Simulation summary

crystal, space group, case, functional, calculated E_g^dir [eV]
Y2LuAlO6, "R-3, No. 148", fixed La2LuAlO6 cell, hybrid DFT (HSE06), 5.735
Sr4SeTe3, "Cmmm, No. 65", -, hybrid DFT (HSE06), 2.516